First-principles data

crystal, symmetry, case, functional, remark, surface energy [J/m²]
(114) Zn₂Au₄Sc₃ surface, I4/mmm, -, r2SCAN meta-GGA, -, 1.3
Mg3MoN4, Pmn21, (230) surface, r2SCAN meta-GGA, -, 1.3
(001) Au₂Rb₆Se surface, Immm, -, r2SCAN+rVV10, -, 0.2
Ni3B, Pnma, "(031) surface, no spin", r2SCAN meta-GGA, -, 2.5
(151) CuZr₂Ge₄ surface, Cmcm, -, r2SCAN meta-GGA, -, 1.5
(110) L10 PdMn surface, P4/mmm, -, r2SCAN meta-GGA, -, 1.8
(111) ordered MgSn₀.₅Si₀.₅N₂ surface, I4̄2m, -, r2SCAN meta-GGA, may be polar, 2.3
(101̄3) GaV₂N MAX phase surface, -, -, r2SCAN meta-GGA, -, 2.0
MgTe, F-43m, (110) surface, r2SCAN meta-GGA, -, 0.4
(101̄1) Tl₂Au₇ surface, R3̄m, -, r2SCAN meta-GGA, perhaps lowered by a distortion, 0.6
(0001) SrRaNI surface, R3̄m, -, r2SCAN+rVV10, -, 0.5
Pd3Cu5, Im-3m, (110) surface, r2SCAN meta-GGA, -, 1.6
(110) chalcopyrite GaAgTe₂ surface, -, -, r2SCAN meta-GGA, -, 0.3
(221̄) Be₂ZnTe₃ surface, Cc, -, r2SCAN+rVV10, -, 0.7
(101̄0) 2H-CoBaO₃ surface, P6₃/mmc, -, r2SCAN meta-GGA, -, 0.7
(001) Cr₃GeN surface, P4̄2₁m, -, r2SCAN meta-GGA, -, 1.4
(010) RhMoTi₃ surface, Cmcm, -, r2SCAN meta-GGA, -, 1.8
(001) CaBa₂Si₄B₂O₁₄ surface, I4̄2m, -, r2SCAN meta-GGA, may be polar, 1.2
(001) layered perovskite Ta₂SrK₂O₇ surface, -, -, r2SCAN meta-GGA, -, 0.2
stannite CuZn2GaSe4, I-42m, (101) surface, r2SCAN meta-GGA, -, 0.5
(213̄0) RuLiRb₂H₆ surface, P3̄m1, -, r2SCAN meta-GGA, -, 0.3
(010) CdAsP surface, I2₁2₁2₁, -, r2SCAN meta-GGA, -, 0.6
(010) Al₂CoHo surface, Cmcm, spin-restricted, r2SCAN meta-GGA, -, 1.3
(211) fcc Hg surface, -, -, r2SCAN meta-GGA, -, 0.1
(101̄0) Ta₂ZnSr₃O₉ surface, P3̄m1, -, r2SCAN meta-GGA, -, 1.1
(111) Ga₃Fe₁₃ surface, Pm3̄m, -, r2SCAN meta-GGA, -, 2.3
(102) In₇Pt₂Nd surface, I4/mmm, -, r2SCAN+rVV10, -, 1.2
(100) RhSbAs surface, P2₁/c, different surface termination, r2SCAN meta-GGA, -, 1.2
(202̄1) Sn₄MnTi surface, P6₂22, -, r2SCAN meta-GGA, -, 0.8
(100) Rb₂TeS₄ surface, C2/m, -, r2SCAN+rVV10, -, 0.3
(100) ABW-type LiZnPO₄·H₂O surface, -, -, r2SCAN+rVV10, -, 0.8
Li2BeCl4, Pnma, (100) surface, r2SCAN meta-GGA, -, 0.1